1. interfacial diffusion of H at the Ru(0001)/TiN(111) coincidence interface with N-terminated TiN, lattices matched 16:13 by surface cells, in-plane rotation 13.9°, TiN lattice strained to fit by 0.3% and 0.3%: r²SCAN (remark: this method missed its lab check; an idealized interface) energy of substitutional H above the most favourable H configuration there 0.23 eV, energy penalty for interstitial occupancy by H relative to its most stable state there 0.00 eV
2. H diffusion along the coincidence interface of Ir(111) with O-terminated α-quartz SiO2(0001), lattices matched 13:4 by surface cells, in-plane rotation 13.9°, SiO2 lattice strained to fit by -0.4% and -0.4%: GGA-PBEsol (remark: the same calculation in r2SCAN missed its lab check; an idealized interface) energy of substitutional H above the most favourable H configuration there 1.20 eV, energy penalty for interstitial occupancy by H relative to its most stable state there 0.00 eV
3. H diffusion along the Σ7 (0001) twist grain boundary in hcp Ru: RPBE (remark: the same calculation in r2SCAN missed its lab check) energy of substitutional H above the most favourable H configuration there 1.54 eV, energy penalty for interstitial occupancy by H relative to its most stable state there 0.00 eV